Calculated properties

tetragonal HfSiO4 [I41/amd], complex formed by a substitutional La impurity at the Hf site and a substitutional P impurity at the Si site, charge 0, atom: P with 4 O at 1.53 to 1.55 Å, part of the defect
functional: PBEsol ΔSCF on r2SCAN geometries
remark: such values missed their lab check, which had only other elements
core-level P 2p binding-energy shift (relative to P on Si's site at charge +1): -0.47 eV

breaking of the silicon–silicon bond in SiH2(OH)-Si(SiH3)2GeH3 (a molecular model of SiGe) by the HF2⁻ ion in water, 3 further explicit waters, etchant at 1 mol/L, associative path
functional: PBE0-D3(BJ)/SMD//B3LYP-D4
remark: this method missed its lab check
Gibbs energy of the first intermediate relative to the separated reactants (adduct, 25 °C): 35.5 kJ/mol
Gibbs energy of the second intermediate relative to the separated reactants (with the bond broken and a new group on the center, 25 °C): 24.3 kJ/mol
Gibbs energy of the third transition state relative to the separated reactants (H transfer, 25 °C): 35.9 kJ/mol

amorphous oxide of Ga and Zn in the atomic ratio 5:1, O atom (neighbours Ga at 1.90 Å (which has 4 O), Ga at 1.94 Å (4 O), Zn at 2.00 Å (4 O), Zn at 2.22 Å (4 O); 2.38 Å from the defect) at an O vacancy with one H 2.4 Å away (charge -1; as H on metal; the missing O was bonded to 3 Ga; the metals nearest to the vacant site are Ga at 1.5 Å, Ga at 1.7 Å, Ga at 2.1 Å, Ga at 3.1 Å and Zn at 3.4 Å)
functional: r2SCAN ΔSCF
remark: not checked against measurements; a learned potential made the glass; metals trap two of the electrons; without the cell's charged background, about 0.2 eV higher per unit of positive charge
core-level O 1s binding-energy shift (relative to its element's mean in the defect-free film): -0.66 eV

Er-doped polar orthorhombic ZrO2 (Pca2₁) with Er on 6.25% of cation sites and charge-compensating vacancies on 1.56% of O sites, (001) film at 0% biaxial strain, one quasi-random Zr30Er2O63 cell, uniform polarization reversal with oxygen crossing the cation planes, through Pbcm
functional: PBEsol
remark: the same calculation in r2SCAN+rVV10 missed its lab check; real films switch at far lower fields
intrinsic coercive field from the path's steepest slope (forward): 15.8 MV/cm
intrinsic coercive field from the path's steepest slope (backward): 15.1 MV/cm

aqueous conversion of [WO3(C2H4NO2)(C2H5NO2)]⁻ (distorted octahedral, singlet, ligand bound by 1 amine N and 2 carboxyl O, protonated at amine N) to [WO2(C2H4NO2)2(OH)]⁻ (octahedral, singlet, ligand bound by 2 amine N and 1 carboxyl O), balanced by liquid water; ligand, in any protonation state: glycinate
functional: LC-ωPBE-D3(BJ)/SMD//B3LYP-D4 with no outer waters
remark: not checked against measurements
standard Gibbs energy change at 25 °C: 12.0 kJ/mol

bare Cu2O(111) surface, N atom (in H8NSi3; bonded to 3 Si) of reacted trisilylamine (split into H8NSi3 (on Cu and O) and H (on Cu)), coverage 0.81 per nm²
functional: r2SCAN on r2SCAN+rVV10 geometries
remark: another termination may be more stable; the surface is metastable, as it has a lower form; other products may be lower
Bader charge of N (ground state): -2.30 e
Bader charge of N (with the core hole, counting its charge): -1.74 e
adsorbate's gain of Bader electrons with the core hole (which overstates the charge transfer): 0.28

bare Pt(111) slab, surface Pt atom (bonded to 9 Pt, and to Cl of the adsorbate; level with the adsorbate-free surface's top heavy atom; one of 4 alike) beside the adsorbed product of the step SiH2Cl2 → SiH2Cl* + Cl*, coverage 0.94 per nm²
functional: r2SCAN on r2SCAN+rVV10 geometries
remark: the program warned about the relaxation's electronic state; the product may have lower forms
Bader charge of Pt (ground state): 0.05 e
Bader charge of Pt (with the core hole, counting its charge): 0.10 e
range of the initial-state Pt 4f7/2 shifts over the like atoms (highest less lowest): 0.07 eV

reaction Ni(iPr-amd)2* → Ni(iPr-amd)* + iPr-amd* on Al/Ni-terminated NiAl(110) precovered with 3.0 C2H5 per nm², 1.64 nm² cell, iPr-amd: N,N'-diisopropylacetamidinate
functional: harmonic transition-state theory on optB88-vdW//rev-vdW-DF2
remark: the same calculation in rev-vdW-DF2 missed its lab check on clean surfaces' barriers; the surface itself rearranges; DFT didn't follow the whole path; may be too fast, as any rise to the separated fragments isn't counted
log10 of the forward rate constant in s⁻¹ (200 °C): 9.9
log10 of the forward rate constant in s⁻¹ (300 °C): 10.4
log10 of the forward rate constant in s⁻¹ (400 °C): 10.8

Sb_6 adsorbed on pristine rutile TiO2(110), unreacted with the surface
functional: r2SCAN+rVV10
remark: this method missed its lab check; depends on the slab's thickness
energy of the heaped or upright form less the flat-lying form: -0.91 eV

silanol-terminated SiO2 (α-cristobalite, (101) face) with 4.9 single ≡Si–OH sites per nm², C atom (in C12H21O5Ti; bonded to 3 C and Ti; C-C 1.38 to 1.52 Å, C-Ti 2.65 Å; one of 2 alike) of the adsorbed product of the step O-Ti(C5Me5)(OMe)2* + O3 → O-Ti(OMe)2(C5Me5O3)* (earlier: Ti(C5Me5)(OMe)3 binds at O-H and loses OMe as MeOH), coverage 0.61 per nm²
functional: PBEsol ΔSCF on r2SCAN+rVV10 geometries
remark: its lab check passed, but had no case like this; the product may have lower forms
core-level C 1s binding energy (from the vacuum level of the adsorbate-free surface, calibrated to one measured line): 289.98 eV

the reaction W(CH3)6* → W(CH3)5* + CH3* on Si-terminated tetragonal WSi2(112) precovered with 3.2 N(CH3)2 per nm², 1.24 nm² cell
functional: rev-vdW-DF2
W-C distance in the transition state (breaking bond): 2.42 Å
magnitude of the transition state's imaginary frequency (rigid slab): 401 cm-1
net Bader charge on the adsorbate in the transition state: -0.14 e
zero-point correction to the forward barrier: -0.04 eV

hydrogen loss from adsorbed SiH3N(CH3)2 (SiH3N(CH3)2* → SiH2N(CH3)2* + H*) on the Si-terminated C54-TiSi2(111) slab carrying 8.8 preadsorbed CH3/nm², 1.36 nm² cell
functional: RPBE//rev-vdW-DF2
remark: the barrier may be far too high, as the path may not begin at the reactant's lowest pose; the surface itself rearranges; the layer rearranges into a higher form than its reference, and a lower one may exist; may include a further rebuilding of the surface
energy of the transition state relative to the gas-phase reactant: 2.27 eV

polar o-Hf0.5Zr0.5O2 co-doped with cation-site Ta (12.5%) and anion-site N (6.25%), stress-free, one quasi-random Hf14Zr14Ta4O60N4 cell
functional: r2SCAN+rVV10
effective coordination number of Ta: 6.6
mean bond length of Ta: 2.070 Å
effective coordination number of Hf: 6.8
mean bond length of Hf: 2.133 Å
effective coordination number of Zr: 6.7
mean bond length of Zr: 2.147 Å

CH3CHOH on Rh(111) with 1.3 hfac nm⁻² preadsorbed, 1.57 nm² cell, hfac: hexafluoroacetylacetonate
functional: rev-vdW-DF2
net Bader charge on the adsorbate: 0.04 e
work function change on adsorption: -0.37 eV
highest harmonic wavenumber of the adsorbate: 3489 cm-1

GaP, substitutional vanadium impurity at the Ga site, net spin 2 μB at charge 0 and 3 μB at charge -1
functional: r2SCAN
remark: this method missed its lab check
transition level above valence band (0/-1): 1.44 eV
transition level below conduction band (0/-1): 0.40 eV

3C-SiC [F-43m], P on Si's site next to a vacancy of C, 3C polytype, charge 0, spin 1/2, about Cs symmetry, nucleus: Si with 4 C at 1.88 to 1.89 Å, 3.05 Å from the atom with the most spin, mean of 2 alike
functional: HSE06
remark: the isotropic part lacks core polarization
principal ²⁹Si hyperfine value (smallest in size): -17.6 MHz
principal ²⁹Si hyperfine value (middle in size): -18.1 MHz
principal ²⁹Si hyperfine value (largest in size): -22.8 MHz

beta-Ga2O3, complex formed by a substitutional Al impurity at the Ga site and a substitutional Zn impurity at the Ga site, charge +1, spin 1, on the Ga site with 4 O at a mean 1.84 Å and the Ga site with 6 O at a mean 2.00 Å, about C1 symmetry, nucleus: Zn with 4 O at 1.85 to 2.02 Å, part of the defect, 2.02 Å from the atom with the most spin
functional: HSE06
quadrupole coupling eQVzz/h of ⁶⁷Zn: -31.8 MHz
field-gradient asymmetry η: 0.40
net spin on the atom (in its Voronoi cell): 0.005 electrons
net s spin on the atom (in its PAW sphere): -0.006 electrons
net p spin on the atom (in its PAW sphere): -0.010 electrons
net d spin on the atom (in its PAW sphere): 0.021 electrons

bimolecular gas-phase exchange HfH2F2 + SiH4 → HfH3F + SiH3F
functional: transition-state theory with Eckart tunneling on ωB97M-V//ωB97X-D3(BJ)
remark: not checked against measurements
log10 of the reaction probability per collision (100 °C, high-pressure limit): -18.6
log10 of the reaction probability per collision (200 °C, high-pressure limit): -15.6
log10 of the reaction probability per collision (300 °C, high-pressure limit): -13.6
log10 of the reaction probability per collision (400 °C, high-pressure limit): -12.1

monoclinic HfO2 [P21/c], F on O's site next to Lu on Hf's site, charge +1, spin 1/2, on the O site with 3 Hf at a mean 2.08 Å, about C1 symmetry, nucleus: Lu with 6 O at 2.14 to 2.38 Å and 1 F at 2.22 Å, part of the defect, 2.38 Å from the atom with the most spin
functional: DD-PBE0 on HSE06 geometries
remark: the isotropic part lacks core polarization
isotropic ¹⁷⁵Lu hyperfine coupling a: -17.9 MHz
axial ¹⁷⁵Lu hyperfine coupling b (A∥ = a + 2b): 5.23 MHz

the reaction MoF5* → MoF4* + F* on Mo(110) precovered with 10.7 CO per nm², 1.12 nm² cell
functional: RPBE//rev-vdW-DF2
remark: the reactant is unbound in this method, so this means little
activation barrier from the adsorbed reactant: 0.10 eV

amorphous oxide of In and Zn in the atomic ratio 5:1, In atom (bonded to 5 O; 2.50 Å from the defect) at an O vacancy holding two H (charge 0; as two H on metals; the missing O was bonded to 3 In; nearest metals In at 1.8 Å, In at 2.3 Å, In at 2.4 Å, In at 3.1 Å and In at 3.3 Å)
functional: LAK on r2SCAN geometries
remark: such values missed their lab check, which had only other elements; a learned potential made the glass
quadrupole coupling C_Q of ¹¹⁵In: -169 MHz

reaction Mo((CH3)3CN)2(N(CH3)2)2* → Mo(CH3C(CH2)(CH3)N)((CH3)3CN)(N(CH3)2)2* + H* on Si-terminated tetragonal MoSi2(112) precovered with 19.4 Mo per nm², 1.65 nm² cell
functional: harmonic transition-state theory on RPBE//rev-vdW-DF2
remark: may be too fast, as any rise to the separated fragments isn't counted
log10 of the reaction probability per collision from the gas (300 °C): -0.5

reaction AlH(CH3)2* → AlH(CH3)* + CH3* on Al-terminated RuAl(100) precovered with 1.9 tmm per nm², 1.07 nm² cell, tmm: trimethylenemethane
functional: rev-vdW-DF2
Al-C distance in the transition state (breaking bond): 3.59 Å
magnitude of the transition state's imaginary frequency (rigid slab): 83 cm-1
zero-point correction to the forward barrier: -0.01 eV

H2O* + I* → HI* + OH* on NiSi(010) (axes b < a < c) with mixed Ni/Si termination
functional: harmonic transition-state theory on rev-vdW-DF2
remark: this method missed its lab check on barriers
log10 of the forward rate constant in s⁻¹ (200 °C, per site at unit coverages): 4.5
log10 of the forward rate constant in s⁻¹ (300 °C, per site at unit coverages): 6.0
log10 of the forward rate constant in s⁻¹ (400 °C, per site at unit coverages): 7.0
log10 of the backward rate constant in s⁻¹ (300 °C, per site at unit coverages): 9.2